formula  symmetry  functional  result
K3NbO(AsO4)2  Pnma  r²SCAN  c-axis hole effective mass 17 m_0; hole effective mass along the b axis 18 m_0
F2 Fe2 O1 Ra2 Se2  I4/mmm, No. 139  r²SCAN  in-plane (ab) hole effective mass 4.7 m_0